Compound; Space group; Theory; Remark; Photon energy at which the direct absorption coefficient reaches 1 μm⁻¹ [eV]; Theoretical energy difference ΔE (absorption onset minus band gap) [eV]; Photon energy at which the direct absorption coefficient reaches 10 μm⁻¹ [eV]; Optical absorption coefficient for vertical transitions at a wavelength of 589 nm [per μm]; Ideal PCE at 0.5 μm absorber thickness (direct transitions only) [%]
Na2TiPoO6; R3; r²SCAN shifted to the HSE06 gap; -; 2.89; 0.04; 3.39; 0.00; 5.7
La2ScSbO7; Imma; r²SCAN shifted to the HSE06 gap; -; 4.72; 0.22; 5.83; 0.00; 0.0
SrHgPaCl6; P-31c; r²SCAN+rVV10 shifted to the HSE06 gap; -; 3.98; 1.00; 4.68; 0.00; 0.3
Fr3Ni2F7; I4/mmm; r²SCAN+U shifted to the HSE06 gap; -; 6.31; 0.41; 6.45; 0.00; 0.0
Ba3Sc2MoO9; P-3m1; r²SCAN shifted to the HSE06 gap; -; 3.39; 0.24; 3.91; 0.00; 1.5
LaCr(AsO4)2; P-3m1; r²SCAN+U shifted to the HSE06 gap; -; 5.17; 0.36; 5.74; 0.00; 0.0
C8H14N4O4S2Zn; C2/c; r²SCAN+rVV10 shifted to the HSE06 gap; -; 3.90; 0.11; 5.42; 0.00; 0.1
rubidium niobate; P4mm; r²SCAN shifted to the HSE06 gap; -; 4.07; 1.01; 4.13; 0.00; 0.0
C5H7Br3N2; P2_1/c; r²SCAN+rVV10 shifted to the HSE06 gap; -; 5.15; 0.00; 5.20; 0.00; 0.0
C3H9AsN6O4; P-1; r²SCAN+rVV10 shifted to the HSE06 gap; -; 5.91; 0.26; 5.96; 0.00; 0.0
SrY2Si2S8; Cc; r²SCAN shifted to the HSE06 gap; -; 3.87; 0.03; 4.27; 0.00; 0.1
BaAcNpO6; P-31c; r²SCAN shifted to the HSE06 gap+SOC; -; 2.89; 0.08; 4.56; 0.00; 5.2
Fr3NaBr4; Cmmm; r²SCAN+rVV10 shifted to the HSE06 gap; -; 4.76; 0.14; 5.75; 0.00; 0.0
FrOH·H2O; Amm2; r²SCAN shifted to the HSE06 gap; -; 5.79; 0.42; 7.16; 0.00; 0.0
C16H12BrClO2S; P-1; r²SCAN+rVV10 shifted to the HSE06 gap; -; 4.32; 0.18; 4.62; 0.00; 0.0
Cs2GdScS4; P-3m1; r²SCAN+rVV10 shifted to the HSE06 gap; -; 3.43; 0.56; 3.55; 0.00; 1.8
PbSeO4; P21/c; r²SCAN shifted to the HSE06 gap; -; 5.09; 0.08; 5.32; 0.00; 0.0
C10H11MnO3; P21/m; r²SCAN+rVV10 shifted to the HSE06 gap; -; 5.03; 0.03; 5.08; 0.00; 0.0
CsFeInH6; P312; r²SCAN shifted to the HSE06 gap; -; 3.18; 0.19; 4.04; 0.00; 2.7
Tl2Zr3OF12; R-3m; r²SCAN shifted to the HSE06 gap; -; 5.86; 0.17; 6.39; 0.00; 0.0
MgMnF6; P-31c; r²SCAN+U shifted to the HSE06 gap; -; 5.44; 0.08; 6.04; 0.00; 0.0
C10H6Br2Cl2CuF2N2; P21/c; r²SCAN+rVV10 shifted to the HSE06 gap; -; 3.60; 0.30; 4.59; 0.00; 0.7
K2ZrGe2O7; C2/c; r²SCAN shifted to the HSE06 gap; -; 6.27; 0.33; 6.71; 0.00; 0.0
KHfO(AsO4); C2/c; r²SCAN shifted to the HSE06 gap; -; 5.39; 0.45; 6.77; 0.00; 0.0
KF·4H2O; P2_1/c; r²SCAN+rVV10 shifted to the HSE06 gap; -; 7.50; 0.23; 8.88; 0.00; 0.0
CsYCoBr6; C2; r²SCAN+U+rVV10 shifted to the HSE06 gap; -; 4.16; 0.23; 4.83; 0.00; 0.0
CdSnF6; R-3; r²SCAN shifted to the HSE06 gap; -; 6.85; 0.60; 7.30; 0.00; 0.0
Pr3Si2S8Cl; C2/c; r²SCAN shifted to the HSE06 gap; 4f levels left out; 3.93; 0.18; 4.24; 0.00; 0.1
C20H26N4NiO8; P-1; r²SCAN+rVV10 shifted to the HSE06 gap; -; 4.02; 0.54; 4.10; 0.00; 0.1
CsPbScF6; P312; r²SCAN shifted to the HSE06 gap; -; 6.43; 0.28; 6.43; 0.00; 0.0
Ba4La2Cu2O9; P-4n2; r²SCAN shifted to the HSE06 gap; -; 3.55; 0.00; 3.57; 0.00; 1.1
Li2AgF4; C2/c; r²SCAN shifted to the HSE06 gap; -; 3.15; 0.04; 3.15; 0.00; 0.8